Simulation summary

When the reaction Al(EtCp)(CH3)2* → Al(CH3)2* + (EtCp)* on Al/Ir-terminated IrAl(110) is calculated with rev-vdW-DF2 (remark: this method puts whole depositions too far uphill), the surface reaction energy ΔE, each adsorbate in its own cell is 0.13 eV.

We ran rev-vdW-DF2//r2SCAN+rVV10 on the etch step (*Cl)2(*O)(*OH)TiCl2 → the surface without it + TiCl4(g) (TiCl4 leaving; once the site has reacted with 4 HCl) on clean anatase TiO₂ (101) slab (lateral cell area of 1.16 nm²) (remark: not checked against measurements) and found that its reaction energy including product desorption is 1.38 eV, its energy of reaction to the adsorbed products, desorption energy not included is 0.88 eV and its energy to desorb the gaseous product is 0.50 eV.

When TiBr₃* dissociation to TiBr₂* + Br* over Si-terminated TiSi(210) (lattice constants b < c < a) is calculated with rev-vdW-DF2 (remark: this method puts whole depositions too far uphill), the surface reaction energy ΔE, each adsorbate in its own cell is 0.45 eV.

When CH₃CCHCCH₂_ad → CH₂CCHCCH₂_ad + H_ad on PtSi (011) (Si-terminated, axes b < a < c) is calculated with RPBE//rev-vdW-DF2 (remark: not checked against measurements), the surface reaction energy ΔE, each adsorbate in its own cell is 0.81 eV.

When the reaction P=O + H2O → P(OH)-OH of one molecule with one P=O bond in P-doped silica glass (PSG, atomic P/Si = 1/8, Si₃₂P₄O₇₄ supercell) (lowest among the bonds of this kind examined) is calculated with PBE0-D3(BJ) on r2SCAN+rVV10 geometries (remark: the same calculation in r2SCAN+rVV10 missed its lab check on reaction energies; the glass is a bond-switching model), the energy of reaction from the separated gas molecule and glass, negative when energetically favored is -0.05 eV.

When the conversion of surface-bound BH₃ to surface-bound BH₂ and one H adatom on Rh(111) with acac preadsorbed at an areal density of 1.3 nm⁻² (1.57 nm² cell, acac: acetylacetonate) is calculated with RPBE//rev-vdW-DF2 (remark: not checked against measurements; a bond is so stretched that an adsorbate may be little more than its pieces), the surface reaction energy ΔE, each adsorbate in its own cell is -0.16 eV.

When the reaction Ru(acac)* → Ru(CH3C(O)CC(CH3)O)* + H* on Al-terminated RuAl(100) (acac: acetylacetonate) is calculated with r2SCAN+rVV10//rev-vdW-DF2 (remark: this method puts whole depositions too far uphill), the surface reaction energy ΔE, each adsorbate in its own cell is 0.93 eV.

We ran HSE06-D3(BJ)//r2SCAN+rVV10 on the reaction O-H* + Si2Cl6 → O-Si(SiCl3)Cl2* + HCl on amorphous SiO₂ with 4.1×10¹⁴ OH/cm² (lateral cell area: 1.45 nm²) (remark: not checked against measurements; one patch of a glass that a learned potential made; the slab has a lower form) and found that its ΔE_rxn (separated reactants → adsorbed products) is -1.07 eV, its E(separated products) − E(separated reactants) is -0.67 eV and its ΔE_des (gaseous product) is 0.40 eV.

We ran optB88-vdW//rev-vdW-DF2 on the elementary step Mo(cyclo[CCHCHCHCH])(CH₂CHCH₂)(CO)₂(ads) → Mo(CH₂CHCH₂)(CO)₂(ads) + cyclo[CCHCHCHCH](ads) on the Mo(110) surface (remark: this method puts whole depositions too far uphill) and found that its surface reaction energy ΔE, each adsorbate in its own cell is -0.09 eV.

When the reaction Si-N + HBr → Si-Br + H-N of one molecule with one Si-N bond in a-SiCN:H with 39 at.% H (modeled as Si₃₆N₂₂C₂₈H₅₄) (single site chosen for a low-energy product: bond length 1.79 Å, Si under attack bound to 4 N, departing N bound to 3 Si with angles of 112° and 127° to that bond) is calculated with PBE0-D3(BJ) on r2SCAN+rVV10 geometries (remark: the same calculation in r2SCAN+rVV10 missed its lab check on reaction energies; the glass is a bond-switching model), the energy of reaction from the separated gas molecule and glass, negative when energetically favored is -1.72 eV.

When *Si₂H₆ → *SiH₃SiH₂ + *H on NbSi₂(101̄2) (Si-terminated) is calculated with optB88-vdW//rev-vdW-DF2 (remark: not checked against measurements), the surface reaction energy ΔE, each adsorbate in its own cell is -0.77 eV.

When *CH₂CNH → *CH₂CN + *H on CoSi₂(111) (Si-terminated) is calculated with rev-vdW-DF2 (remark: not checked against measurements), the surface reaction energy ΔE, each adsorbate in its own cell is 0.60 eV.

When the elementary step Co(PF₃)₄* → Co(PF₃)₃* + PF₃* on CoSi(100) with mixed Co/Si termination is calculated with r2SCAN+rVV10//rev-vdW-DF2 (remark: this method puts whole depositions too far uphill; the slab's lower magnetic state isn't used), the surface reaction energy ΔE, each adsorbate in its own cell is -2.76 eV.

When the reaction Rh(acac)* → Rh* + acac* on Al/Rh-terminated RhAl(110) (acac: acetylacetonate) is calculated with RPBE//rev-vdW-DF2 (remark: this method puts whole depositions too far uphill), the surface reaction energy ΔE, each adsorbate in its own cell is 0.25 eV.

We ran RPBE//rev-vdW-DF2 on the reaction C₂H₂(a) → CHC(a) + H(a) on Al-terminated γ-TiAl(110) (remark: not checked against measurements) and found that its surface reaction energy ΔE, each adsorbate in its own cell is -0.24 eV.

We ran RPBE//rev-vdW-DF2 on the reaction CH3CHC(O)CHCCHC* → CH2CHC(O)CHCCHC* + H* on Ru(0001) (remark: not checked against measurements) and found that its surface reaction energy ΔE, each adsorbate in its own cell is -0.35 eV.

When the reaction cyclo[CH2CH2CH2CH2CH2CH2CH2CH]* → cyclo[CH2CH2CH2CH2CH2CH2CHCH]* + H* on Al-terminated θ-CuAl2(001) is calculated with RPBE//rev-vdW-DF2 (remark: not checked against measurements), the surface reaction energy ΔE, each adsorbate in its own cell is 0.28 eV.

We ran r2SCAN+rVV10 on the reaction SiCl2(g) → SiCl2* (addition to dangling bonds; the Si atom bridges the two sites) at an atom of a step's edge and a top atom bonded to it (bare C and bare Si) on 4H-SiC(0001) with bilayer-height steps and H termination away from the reaction site (2.62 nm² slab cell) (remark: not checked against measurements) and found that its overall reaction energy, from the separated reactants to the product is -2.33 eV.

When the reaction CH3* + H* → CH4(g) (recombinative desorption) at neighbouring atoms of two dimers in one row (Si-CH3 and Ge-H) on Si(001)-(2×1) with all other surface sites capped by H (2.36 nm² slab cell) is calculated with HSE06-D3(BJ)//r2SCAN+rVV10 (remark: not checked against measurements; a state with two lone dangling bonds may have a lower, spin-polarized form), the ΔE_rxn (separated products) is 1.82 eV, the E_rxn, adsorbed final state, no desorption is 1.69 eV and the desorption energy of the volatile product is 0.14 eV.

When the etch step (*Si)3Si• + FNO(g) → (*Si)3SiF + NO(g) (the dangling bond taking F from FNO) on (111) surface of silicon with one F atop every top-layer Si atom (lateral cell area of 1.15 nm²) is calculated with HSE06-D3(BJ)//r2SCAN+rVV10 with a CCSD(T) cluster correction (remark: not checked against measurements), the energy of reaction between the separated reactants and the separated products is -3.16 eV, the reaction energy from the separated reactants to the adsorbed products, before desorption is -3.24 eV and the energy to desorb the gaseous product is 0.08 eV.

We ran r2SCAN+rVV10//rev-vdW-DF2 on the reaction CoH(PF3)* → CoH* + PF3* on Co(0001) (remark: this method puts whole depositions too far uphill; a ligand is bound by another atom than usual) and found that its surface reaction energy ΔE, each adsorbate in its own cell is 0.06 eV.

We ran RPBE//rev-vdW-DF2 on the reaction Ti(N(CH3)2)* + H* → Ti* + HN(CH3)2* on Si/Ti-terminated C54-TiSi2(131) (axes a < b < c) (remark: this method puts whole depositions too far uphill) and found that its surface reaction energy ΔE, each adsorbate in its own cell is 0.20 eV.

We ran rev-vdW-DF2 on the reaction Ir(hfac)* → Ir* + hfac* on Ir(211) (hfac: hexafluoroacetylacetonate) (remark: this method puts whole depositions too far uphill) and found that its surface reaction energy ΔE, each adsorbate in its own cell is 0.00 eV.

When the reaction W(CH3)2* → W(CH2)(CH3)* + H* on Si-terminated tetragonal WSi2(112) is calculated with rev-vdW-DF2 (remark: this method puts whole depositions too far uphill), the surface reaction energy ΔE, each adsorbate in its own cell is -0.29 eV.

We ran RPBE//r2SCAN+rVV10 on the etch step (*N)2(*NH)SiF + COF2(g) → (*N)2SiF2 + *NH(COF) (COF2 breaking the Si-N back bond (to *NH)) on β-Si3N4(0001) with 6.0 NH2 and 6.0 NH per nm² (1.50 nm² cell) (remark: not checked against measurements; other bonds change too) and found that its reaction energy relative to the separated reactants, at the most favorable site found is 1.88 eV.

When the reaction SiCl2N(CH3)2* → SiClN(CH3)2* + Cl* on Si-terminated IrSi(011) (axes b < a < c) is calculated with rev-vdW-DF2 (remark: not checked against measurements), the surface reaction energy ΔE, each adsorbate in its own cell is -0.51 eV.

When the reaction Ru(Me-amd)2(CO)2* + H* → Ru(Me-amd)(CO)2* + HMe-amd* on Ru/Si-terminated CsCl-type RuSi(110) (HMe-amd: N,N'-dimethylacetamidine, Me-amd: N,N'-dimethylacetamidinate) is calculated with RPBE//rev-vdW-DF2 (remark: this method puts whole depositions too far uphill), the surface reaction energy ΔE, each adsorbate in its own cell is -1.35 eV.

When the reaction CH3NCH* → CH3N* + CH* on Al/Sc-terminated Al3Sc(111) is calculated with RPBE//rev-vdW-DF2 (remark: not checked against measurements), the surface reaction energy ΔE, each adsorbate in its own cell is -0.42 eV.

When the reaction O-H* + Hf(MeCp)2Me2 → O-Hf(MeCp)Me2* + MeCpH (Hf(MeCp)2Me2 = dimethylbis(methylcyclopentadienyl)hafnium) at a full inhibitor layer of butanethiol (bound by BuSH + OH* → C4H9S* + H2O; 3.3 per nm²), less one molecule per cell, on amorphous HfO2 with 6.7 OH per nm² (1.19 nm² cell) is calculated with ωB97M-V//r2SCAN+rVV10 (remark: not checked against measurements; one patch of a glass that a learned potential made; the separated products may be too high), the E(separated products) − E(separated reactants) is -0.42 eV.

When the reaction Ga-O + H2 → Ga-H + H-O of one molecule with one Ga-O bond in amorphous phase of InGaZnO₄ (lowest among the bonds of this kind examined) is calculated with r2SCAN+rVV10 (remark: this method missed its lab check on reaction energies; a learned potential made the glass; the search is unsure in glasses with a metal; reducing the cations instead may be far more favourable), the energy of reaction from the separated gas molecule and glass, negative when energetically favored is -0.17 eV.

We ran r2SCAN+rVV10 on the etch step *Ga + *OH + HF(g) + HF(g) → *Ga-F + HF(g) + H2O(g) (HF turning OH into H2O, with a second HF as the proton's relay) on GaN(101̄0) surface with one OH on every surface Ga atom and one H on every surface N atom (periodic slab with a lateral area of 0.99 nm²) (remark: not checked against measurements) and found that its net energy change from isolated reactants to isolated products is -0.25 eV, its reaction energy from separated reactants to adsorbed products is -1.54 eV and its ΔE_des for removal of both gas-phase products is 1.29 eV.

We ran optB88-vdW//rev-vdW-DF2 on the reaction cod* + O* → cyclo[CH2CH2CHCHCH2CHCHCH]* + OH* on Cu(111) (cod: 1,5-cyclooctadiene) (remark: not checked against measurements) and found that its surface reaction energy ΔE, each adsorbate in its own cell is -0.03 eV.